Computed values

| Crystal | Space group | Case | Theory | Remark | Result |
|---|---|---|---|---|---|
| ordered Ta4CoAl0.5Ga0.5 | No. 89 | -3% biaxial strain in (001), no Poisson relaxation | HSE06 | - | electronic density of states near the Fermi level (within about 0.4 eV) 0.546 states/eV per atom; E_strained − E_unstrained 50.45 meV/atom; average in-plane stress (tensile positive) -17.53 GPa |
| Zn6AuCuIr4 | No. 10 | - | r2SCAN+SOC | - | electronic density of states near the Fermi level (within about 0.4 eV) 0.260 states/eV per atom; total-energy difference E − E(ordered C2/m) -5.133 meV/atom |
| SnVTa2Se8 | No. 156 | uniaxial strain ε = -2% along [11-20] | BEEF-vdW | - | electronic density of states near the Fermi level (within about 0.4 eV) 0.478 states/eV per atom; electron spin polarization in an energy window around E_F 31.81 %; max. atomic spin moment m_s 1.297 μB |
| InPt9TiHf | No. 139 | at 4 GPa | r2SCAN | - | electronic density of states near the Fermi level (within about 0.4 eV) 0.383 states/eV per atom |
| Y2Zn17 | R-3m | - | optB86b-vdW | - | electronic density of states near the Fermi level (within about 0.4 eV) 0.248 states/eV per atom |
| NbPdSi | Pnma | +2% biaxial strain in the (001) plane | PBEsol | - | electronic density of states near the Fermi level (within about 0.4 eV) 0.564 states/eV per atom; E_strained − E_unstrained 12.14 meV/atom; average in-plane stress (tensile positive) 6.474 GPa |
| CrSc3N4 | No. 13 | using the Sc3MoN4 cell parameters | r2SCAN | - | electronic density of states near the Fermi level (within about 0.4 eV) 0.082 states/eV per atom; electron spin polarization in an energy window around E_F 72.38 %; max. atomic spin moment m_s 2.802 μB |
| Cd7Pd3 | No. 229 | - | LDA+SOC | doubtful | electronic density of states near the Fermi level (within about 0.4 eV) 0.419 states/eV per atom |
| WTa3Te8 | P-6m2 | - | SCAN | - | electronic density of states near the Fermi level (within about 0.4 eV) 0.549 states/eV per atom |
| SnInPd4Mn2 | No. 166 | (0001)-layered antiferromagnetic order | PBEsol | - | electronic density of states near the Fermi level (within about 0.4 eV) 0.473 states/eV per atom; max. atomic spin moment m_s 3.882 μB; energy relative to the FM-initialized state 17.76 meV per Mn atom |
| SnInAg2 | No. 11 | - | HSE06 | doubtful: it relaxed to a cell whose proportions differ from the given one's by over 8% | electronic density of states near the Fermi level (within about 0.4 eV) 0.295 states/eV per atom |
| Pd5Al | Pmmn | - | LDA | - | electronic density of states near the Fermi level (within about 0.4 eV) 0.873 states/eV per atom |
| Ba3MnSb2O6 | P-3m1 | at 3 GPa | r2SCAN+rVV10 | - | electronic density of states near the Fermi level (within about 0.4 eV) 0.174 states/eV per atom; electron spin polarization in an energy window around E_F 25.28 %; max. atomic spin moment m_s 4.337 μB |
| C2P2O6Te2 | No. 15 | at 6 GPa | TASK | - | electronic density of states near the Fermi level (within about 0.4 eV) 0.117 states/eV per atom |
| HfRhP | Pnma | +3% biaxial strain in the (001) plane | r2SCAN+SOC | doubtful | electronic density of states near the Fermi level (within about 0.4 eV) 0.208 states/eV per atom |
| Fe6MoTi5 | No. 71 | - | v2-sregTM | - | electronic density of states near the Fermi level (within about 0.4 eV) 0.699 states/eV per atom; electron spin polarization in an energy window around E_F 49.80 %; max. atomic spin moment m_s 0.809 μB |
| InCoRhTi | No. 119 | - | vdW-DF-cx | - | electronic density of states near the Fermi level (within about 0.4 eV) 0.678 states/eV per atom; max. atomic spin moment m_s 0.931 μB |
| Nb3Mo13 | Amm2 | -0.8% biaxial strain in the (001) plane | PBEsol | - | electronic density of states near the Fermi level (within about 0.4 eV) 0.557 states/eV per atom; E_strained − E_unstrained 2.524 meV/atom; average in-plane stress (tensile positive) -3.140 GPa |
| Pb5Ge6C | No. 156 | using the Sn5Ge6C cell parameters | PBEsol | - | electronic density of states near the Fermi level (within about 0.4 eV) 0.298 states/eV per atom |
| CrHgO2 | R-3m | spins 90° spiral | PBEsol | - | electronic density of states near the Fermi level (within about 0.4 eV) 0.728 states/eV per atom; max. atomic spin moment m_s 2.169 μB; total energy with respect to the solution started from parallel spins 105.4 meV per Cr atom |
| VTaN2 | No. 164 | - | AM05 | - | electronic density of states near the Fermi level (within about 0.4 eV) 0.446 states/eV per atom |
| PtMnTe | No. 160 | uniaxial strain ε = -0.5% along [1-100] | SOGGA | - | electronic density of states near the Fermi level (within about 0.4 eV) 0.308 states/eV per atom; max. atomic spin moment m_s 4.092 μB |
| PtTiSnSe6 | No. 162 | - | MS-PBEl | - | electronic density of states near the Fermi level (within about 0.4 eV) 0.219 states/eV per atom |
| NiCo2Ru3WTi | No. 24 | at 4 GPa | BEEF-vdW | - | electronic density of states near the Fermi level (within about 0.4 eV) 1.038 states/eV per atom |
| ordered Ba2.5Sr0.5LaCd4 | No. 139 | using the Ba5SrLa2In8 cell parameters | HSE06 | - | electronic density of states near the Fermi level (within about 0.4 eV) 0.748 states/eV per atom |
| BiPd6Pb | No. 65 | P4/mmm ordering | PBEsol | - | electronic density of states near the Fermi level (within about 0.4 eV) 0.440 states/eV per atom |
| GaCaGe | No. 194 | using the CaGaPb cell parameters | WC | - | electronic density of states near the Fermi level (within about 0.4 eV) 0.278 states/eV per atom |
| Ti4Nb4W4CoCu3 | P-43m | - | HISS | - | electronic density of states near the Fermi level (within about 0.4 eV) 0.604 states/eV per atom; electron spin polarization in an energy window around E_F 8.93 %; max. atomic spin moment m_s 1.843 μB |
| MoW4TaP6 | No. 156 | - | r2SCAN-L | - | electronic density of states near the Fermi level (within about 0.4 eV) 0.762 states/eV per atom |
| VTa2TiS8 | No. 10 | - | HSE06+D3(BJ) | - | electronic density of states near the Fermi level (within about 0.4 eV) 0.192 states/eV per atom; electron spin polarization in an energy window around E_F -0.49 %; max. atomic spin moment m_s 1.701 μB |
| Ag3Ba2YO6 | No. 123 | at 4 GPa | MS2 | - | electronic density of states near the Fermi level (within about 0.4 eV) 0.105 states/eV per atom |
| CSe2 | P-3m1 | - | rVV10 | - | electronic density of states near the Fermi level (within about 0.4 eV) 0.628 states/eV per atom; energy relative to the Pbcn phase 716.5 meV/atom |